DFT results

gas-phase ligand-exchange reaction Co(CH2CHCH2)(CO)3 + AlH3 → CoH(CO)3 + AlH2(CH2CHCH2) / PBE0-D3(BJ)//ωB97X-D3(BJ) (remark: not checked against measurements) / reaction enthalpy at 298 K: 37.8 kJ/mol
In3Te4 (R-3m), r2SCAN structure / r2SCAN + Boltzmann transport with a constant mean free path (remark: this method missed its lab check; without dispersion, so weakly bound layers or chains may lie too far apart; so anisotropic that a polycrystal's value can lie far from the mean) / ordinary weak-field Hall coefficient at 295 K (negative if electron-like) (field along a): -31.2 ×10⁻¹⁰ m³/C / ordinary weak-field Hall coefficient at 295 K (negative if electron-like) (field along c): -14.6 ×10⁻¹⁰ m³/C / ordinary weak-field Hall coefficient at 295 K (negative if electron-like) (averaged over directions): -25.7 ×10⁻¹⁰ m³/C
clean (0001) facet of Ru, reaction Et2S → C4H9S* + H* (by C-H scission; Et2S = diethyl sulfide), 1.01 nm² cell / r2SCAN+rVV10 / Bader charge of the reacting Ru atom at the transition state: 0.07 e / Bader charge of the reacting C atom at the transition state: -0.22 e / Bader charge of the reacting H atom at the transition state: -0.01 e
MoSi2 (molybdenum disilicide), step edge parallel to [1-11] between (110) terraces, C11b structure, unreconstructed, one layer high, from the vicinal (2 1 -1) surface with terraces 5.9 Å wide, second lowest-energy edge termination in PBEsol at midway chemical potentials, whose least coordinated atom is Si with 5 neighbours, with 1 more Si atom per period than the crystal and its terraces would have, for the Si atom with 7 neighbours within 3.13 Å / PBEsol / outward displacement from the bulk site (normal to the vicinal surface): -0.05 Å / mean change in its bond lengths from the bulk: -0.3 %
CHC adsorbate on Al-terminated γ-TiAl (110) / rev-vdW-DF2 (remark: this method missed its lab check) / formation energy (against CH4(g) and H2(g)): 2.07 eV
third transition state in the aqueous cleavage of the Si-N bond of Si(NH2)3-NHBH2 (a cluster model of SiBN) by water, 3 further explicit waters, in pure water, associative path; at this point: Si-N breaks and H transfer / ωB97M-V/SMD//B3LYP-D4 / Si-N Wiberg bond order (bond to the leaving group): 0.15 / intrinsic atomic orbital charge on the central Si: 1.78 e / intrinsic atomic orbital charge on the leaving N: -0.95 e
dissociation of adsorbed NH3 into adsorbed NH2 and H on NH-precovered Rh(111) (7.9 NH per nm²), 1.01 nm² cell / rev-vdW-DF2 (remark: this method missed its lab check on clean surfaces' barriers; the layer rearranges into a higher form than its reference, and a lower one may exist; it binds differently on the clean surface) / energy of the transition state less that on the clean surface, both relative to the gas: 0.68 eV
fragmentation of AsCl into arsenic and chlorine atoms in the vapor phase / r2SCAN-D4//ωB97X-D3(BJ) (remark: not checked against measurements) / bond dissociation energy at 0 K: 3.29 eV
4H-silicon carbide, P replacing Si next to a C monovacancy, 4H polytype, charge 0, spin 1/2, on the quasi-cubic site of C and the quasi-cubic site of Si, about Cs symmetry, nucleus: C with 1 P at 1.86 Å and 3 Si at 1.89 to 1.91 Å, 4.78 Å from the atom with the most spin / PBEsol on HSE06 geometries / isotropic ¹³C hyperfine coupling a: 7.73 MHz / axial ¹³C hyperfine coupling b (A∥ = a + 2b): 1.87 MHz / net spin on the atom (in its Voronoi cell): 0.019 electrons
orthorhombic HfAs2 (hafnium diarsenide) (Pnma, No. 62), r2SCAN structure, axes b < a < c / HSE06 + Boltzmann transport with a constant relaxation time (remark: the same calculation in r2SCAN missed its lab check on Hall coefficients for a constant mean free path; a component's sign depends on the scattering that is assumed; so anisotropic that a polycrystal's value can lie far from the mean) / ordinary weak-field Hall coefficient at 295 K (negative if electron-like) (field along a): 80.6 ×10⁻¹⁰ m³/C / ordinary weak-field Hall coefficient at 295 K (negative if electron-like) (field along b): 9.78 ×10⁻¹⁰ m³/C / ordinary weak-field Hall coefficient at 295 K (negative if electron-like) (field along c): 49.1 ×10⁻¹⁰ m³/C / ordinary weak-field Hall coefficient at 295 K (negative if electron-like) (averaged over directions): 46.5 ×10⁻¹⁰ m³/C
gas-phase reaction Ta(NtBu)(NMe2)3 + H2O → Ta(NtBu)(NMe2)2(OH) + HNMe2 / ωB97M-V//PBE0-D3(BJ) (remark: not checked against measurements) / reaction enthalpy at 298 K: -47.9 kJ/mol / Gibbs energy of reaction at 298 K and 1 bar: -58 kJ/mol / Gibbs energy of reaction at 500 K and 1 bar: -66 kJ/mol / Gibbs energy of reaction at 700 K and 1 bar: -75 kJ/mol
a-InGaZnO (In:Ga:Zn = 2:1:2), In atom (bonded to 5 O; 3.47 Å from the defect) at an O vacancy (charge +2; the missing O was bonded to 2 In, 1 Ga and 1 Zn; nearest metals Zn at 2.0 Å, Ga at 2.4 Å, In at 2.4 Å, In at 2.4 Å and Zn at 3.2 Å) / HSE06 on r2SCAN geometries (remark: such values missed their lab check, which had only other elements; a learned potential made the glass; includes a lasting rearrangement of the glass) / quadrupole coupling C_Q of ¹¹⁵In: 417 MHz
2nd TS of Si-N scission in SiCN wet etching (etchant HF, water solvent, cluster model Si(CH2SiH3)(OH)2-NHSiH3), 3 further explicit waters, etchant at 1 mol/L, associative path; at this point: Si-N breaks / B3LYP-D4/C-PCM / Si-N distance (bond to the leaving group): 2.493 Å / magnitude of the imaginary frequency: 132 cm-1
amorphous InGaZnO4 of low density (4.75 g/cm³), Ga atom (neighbours O at 1.84, 1.85, 1.86 and 1.95 Å; nearest metal Ga at 3.20 Å; 1.86 Å from the defect) at an O vacancy (charge +2; the missing O was bonded to 1 In and 2 Ga; nearest metals Ga at 1.9 Å, Ga at 2.0 Å, In at 2.4 Å, Ga at 3.3 Å and Ga at 3.5 Å) / LAK on r2SCAN geometries (remark: such values missed their lab check; a learned potential made the glass) / quadrupole coupling C_Q of ⁷¹Ga: 18.1 MHz / field-gradient asymmetry η: 0.52
antipolar orthorhombic (Pbca) ZrO2, clamped to the polar phase's (111) plane at -2% biaxial strain, in its own lowest orientation / HSE06 on r2SCAN+rVV10 geometries (remark: not checked against measurements) / highest filled level relative to the polar Pca21 film's (aligned at the anions): -0.12 eV / lowest empty level relative to the polar Pca21 film's (aligned at the anions): -0.16 eV
O at the asymmetric 33.6° grain boundary (-2 -13 5)/(-3 -3 2) (Σ33) in bcc Mo, lowest arrangement found, 2.86 solute atoms per nm² / r2SCAN (remark: not checked against measurements) / segregation energy from its most stable site in bulk Mo (negative if bound) (mean per solute atom): -2.81 eV
dissociation of adsorbed HCN into CN* and H* on Al-terminated θ-CuAl2(001) / harmonic transition-state theory on r2SCAN+rVV10//rev-vdW-DF2 (remark: the same calculation in rev-vdW-DF2 missed its lab check on barriers; the surface itself rearranges) / log10 of the forward rate constant in s⁻¹ (200 °C): 6.5 / log10 of the forward rate constant in s⁻¹ (300 °C): 7.8 / log10 of the forward rate constant in s⁻¹ (400 °C): 8.7 / log10 of the backward rate constant in s⁻¹ (300 °C, per site at unit coverages): 8.2 / log10 of the reaction probability per collision from the gas (300 °C): 0.0
gaseous RuCl2(CO)2⁻, doublet, anion of: dicarbonyldichlororuthenium / ωB97X-D3(BJ) / zero-point energy: 0.520 eV / lowest harmonic wavenumber: 38 cm-1 / highest harmonic wavenumber: 2107 cm-1
an O vacancy with added 2 F near the interface of amorphous Al2O3 on amorphous InGaZnO4, 2.4 Å into the amorphous InGaZnO4 from interface 1 / HISS (remark: one site in one model; not checked against measurements) / binding energy (positive if bound) relative to 2 free F atoms (charge 0 before and after): 10.48 eV / binding energy (positive if bound) relative to 2 free F atoms (Fermi level at the CBM of amorphous InGaZnO4): 10.48 eV
alpha-aluminum oxide (R-3c, No. 167), Au replacing Al, charge +2, no free-carrier scattering, 1e20 defects/cm³, averaged over directions / PBEsol (partly with r2SCAN force constants) + T-matrix and Boltzmann transport (remark: the same calculation in r2SCAN missed its lab check on dopants that give free carriers; the defect's scattering is probably a little low; may not be converged in the phonon mesh) / lattice thermal conductivity at 200 K: 34.6 W/(m K) / lattice thermal conductivity at 400 K: 18.1 W/(m K) / lattice thermal conductivity at 600 K: 12.8 W/(m K)
homogeneous gas reaction OsO4 + NH3 → OsO2(NH2O)(OH) (addition route) / ωB97M-V//ωB97X-D3(BJ) (remark: not checked against measurements) / reaction enthalpy at 298 K: 48.2 kJ/mol / Gibbs energy of reaction at 100 °C and 1 bar: 93.5 kJ/mol / Gibbs energy of reaction at 200 °C and 1 bar: 105.7 kJ/mol / Gibbs energy of reaction at 300 °C and 1 bar: 117.7 kJ/mol / Gibbs energy of reaction at 400 °C and 1 bar: 129.5 kJ/mol
surface reaction cyclo[CCCHCHCH]* → CCHCHCHC* on a Mo3Si(110) surface terminated by Si / rev-vdW-DF2 (remark: not checked against measurements) / reaction energy (each species adsorbed separately): 0.19 eV
two-atom system of uncharged Mg and Fe in free space, lowest electronic state found / scalar-relativistic r2SCAN / highest occupied orbital energy (1.6 Å apart): -3.73 eV / highest occupied orbital energy (1.8 Å apart): -3.80 eV / highest occupied orbital energy (2 Å apart): -3.90 eV / highest occupied orbital energy (2.2 Å apart): -4.03 eV / highest occupied orbital energy (2.4 Å apart): -3.67 eV
otherwise uncovered silicon (001) surface with 2×1 periodicity, reaction SiHCl* → SiCl* + H* (decomposition of an adsorbed fragment; the group's H moves to a surface Si atom that is bonded to its site) bridging neighbouring atoms of two dimers in one row (Si and Si), 2.36 nm² cell / HSE06-D3(BJ)//r2SCAN+rVV10 (remark: r2SCAN+rVV10 missed its lab check on barriers; a spin crossing wasn't calculated; a state with two lone dangling bonds may have a lower, spin-polarized form; its electronic state is in doubt) / reverse barrier: 0.98 eV